We ran rev-vdW-DF2 on the (100) surface of LaPt2ZnSi (P4/nmm) (8.4 Å film) (remark: doubtful: it includes the strain energy of another functional's geometry) and found that its surface energy per unit area is 1.31 J m⁻².
When the (0 0 1) facet of Ni4Cu4Zn (I4/mmm) (7.1-Å-thick slab) is calculated with LDA (remark: doubtful: it includes the strain energy of another functional's geometry), the surface energy per unit area is 2.37 J m⁻².
We ran HSE12s on the (0 1 0) facet of Sc6GeS5 (C2/m) (16.5-Å-thick slab) and found that its calculated bandgap is 0.00 eV.
When the (1 1 0) facet of MgSc2Ir (P4/mmm) (13.2-Å-thick slab) is calculated with r2SCAN+SOC, the calculated bandgap is 0.00 eV.
We ran PET-OMAD-S (machine-learned potential) on Ti4RuAlN2 (P-6m2) (remark: without LO-TO splitting) and found that its maximum zone-center phonon frequency (no LO-TO splitting) is 602 cm-1.
We ran optB88-vdW on the (0 0 1) facet of LaCrS3 (Pnma) (13.0-Å-thick slab) and found that its ionization potential (IP) is 4.63 eV.
When CoAgCu5 (P1) is calculated with r2SCAN, the lattice constant a is 3.658 Å, the b-axis length is 4.513 Å and the c lattice constant is 5.794 Å.
We ran r2SCAN+SOC on the (10-10) facet of hexagonal Laves phase MgIr2 (8.9-Å-thick slab) and found that its near-Fermi-level density of states (DOS, window half-width ≈ 0.2 eV) is 0.748 states/eV per atom.